Simulation summary

ZnHg2S3 [Imm2, no. 44] / DFT-r2SCAN / electronic permittivity by r2SCAN: 8.12
Pt3SrO6 [Cmmm, no. 65] / DFT-r2SCAN / electronic permittivity by r2SCAN: 11.80